formula	space group	system	functional	remark	result
AlAuNb	P-6m2	-	DFT (PBEsol)	-	density of states within about 0.4 eV of the Fermi level 0.627 states/eV per atom
alpha-MoNiO4	-	W dopant on a Mo site (site 1 of 2), 1 in 4	DFT (r2SCAN)	-	net spin moment of the cell 8 μB; largest spin moment on one atom 1.667 μB
Y5CS5	C2/m	-	SevenNet-0 (machine-learned potential)	without LO-TO splitting	top optical phonon 371 cm⁻¹
ordered K0.5Na0.5PbBr3	R3	neutral Br-on-Pb antisite (site 2 of 2), 30-atom cell	DFT (r2SCAN)	-	mean outward shift of the defect site's first shell of neighbours 0.154 Å; largest shift of a host atom 1.077 Å
BaSr2Mg2In2	R-3m	(11-20) surface, 5.2 Å film	AM05	-	electron affinity 1.66 eV
InIrO4	P21/c	(001)-oriented surface, 10.5 Å film	DFT (PBEsol)	doubtful: the smearing may have much effect on the result	work function 5.69 eV
Co2RhHf3	P4/mmm	Fe dopant on a Co site, 1 in 8	MVS	doubtful	net spin moment of the cell 9.222 μB; largest spin moment on one atom 1.616 μB
SnAg6Au5	Immm	-	r2SCAN+SOC	-	density of states within about 0.4 eV of the Fermi level 0.279 states/eV per atom
SnPd4Sr2Sb3	P-4m2	neutral Sb vacancy defect (4-fold site), 30-atom cell, from the pure elements	hybrid DFT (HSE06)	doubtful: it includes the strain energy of another functional's geometry	defect formation energy 1.76 eV
PbHfSr2O6	P21/c	(010)-oriented surface, 8.8 Å film	TASK	-	electron affinity 3.55 eV
ordered In0.4Ga0.6P0.8As0.2	Cm	-	DFT (PBEsol)	-	energy of formation -0.29 eV per atom
antiperovskite InSc3N	Pm-3m	Pd dopant on an In site, 14.3% Pd	DFT (PBEsol)	-	density of states within about 0.4 eV of the Fermi level 0.479 states/eV per atom
Sn4HfSSe9	-	As dopant on a Se site (site 2 of 9) in a sheet, 1 in 18	r2SCAN+rVV10	doubtful	work function 6.02 eV
Zr3Hf4C2N5	P1	neutral Hf-on-Zr antisite (site 2 of 3), 42-atom cell	HSEsol	-	density of states within about 0.4 eV of the Fermi level 0.232 states/eV per atom
Al2BAs3	Imm2	(010)-oriented surface, 11.4 Å film	DFT (LDA)	-	ionization potential 4.78 eV
KN3	R-3m	-	DFT (PBEsol)	-	lowest optical phonon at the zone centre (negative if imaginary) 128.2 cm⁻¹
Nb2Hf2CN2	Imm2	(010)-oriented surface, 4.5 Å film	DFT (r2SCAN)	-	surface energy 1.85 J/m²
ordered Li2SiTe0.5Se2S0.5	Cm	-	DFT (r2SCAN)	-	hole mass (harmonic mean over directions) 1.287 m_e; energy of mixing from Li2SiSe2S and Li2SiTeSe2 in the Cmc21 structure 11.46 meV/atom
AlAg4La5	P4/mmm	(110)-oriented surface, 10.6 Å film	DFT (r2SCAN)	-	mean distance to the nearest neighbour 3.142 Å; distance between the film's outermost nuclei 8.293 Å; shortest distance between two atoms 3.107 Å
ZnAuHf4N2	P-6m2	(11-20)-oriented surface, 4.8 Å film	DFT (r2SCAN)	-	mean distance to the nearest neighbour 2.277 Å; distance between the film's outermost nuclei 3.797 Å; shortest distance between two atoms 2.073 Å
ordered Cd0.6Zn0.4S0.6Te0.4	I-4m2	(100)-oriented surface, 8.4 Å film	DFT (r2SCAN)	-	electron affinity 3.96 eV
NbTe2	Cm	-	r2SCAN+D3(BJ)-ATM	-	density of states within about 0.4 eV of the Fermi level 0.751 states/eV per atom
ZnAcPO	P4/nmm	(100)-oriented surface, 6.1 Å film	DFT (PBEsol)	-	theoretical smallest direct gap 0.865 eV
Cr3Zn2O8	C2/m	(100)-oriented surface, 9.5 Å film	DFT (r2SCAN)	-	mean distance to the nearest neighbour 1.844 Å; distance between the film's outermost nuclei 7.545 Å; shortest distance between two atoms 1.809 Å
ordered Mg0.4Cd0.4Zn0.2S	Imm2	Te dopant on a S site (site 5 of 5), 1 in 15	DFT (LDA)	doubtful: it includes the strain energy of another functional's geometry	substitution energy 1.28 eV
Bi4AgPd3Sr2	P-4m2	neutral Pd vacancy defect (5-fold site), 30-atom cell	BEEF-vdW	-	density of states within about 0.4 eV of the Fermi level 0.473 states/eV per atom
AlCuIrNb	F-43m	Ge dopant on an Al site, 1 in 8	DFT (PBEsol)	-	theoretical gap between filled and empty levels 0.000 eV
Ir2Nb2Ca	I4/mmm	-	BEEF-vdW	-	density of states within about 0.4 eV of the Fermi level 0.555 states/eV per atom
GaY8P3Se4	R-3m	neutral Se-on-P antisite, 32-atom cell	DFT (r2SCAN)	-	density of states within about 0.4 eV of the Fermi level 0.297 states/eV per atom
SnIr2U2	P4/mbm	-	DFT (PBEsol)	-	density of states within about 0.4 eV of the Fermi level 2.130 states/eV per atom; spin polarisation near the Fermi level 44.61 %; largest spin moment on one atom 0.846 μB
Zn6S5Se	P31m	neutral Zn vacancy defect (site 1 of 3), 36-atom cell, from the pure elements	PBEsol+D3	doubtful: it includes the strain energy of another functional's geometry	defect formation energy 4.26 eV
ZnCu2SiSe4	Pmn21	Cr dopant on a Si site, 1 in 4	hybrid DFT (HSE06)	-	substitution energy 0.84 eV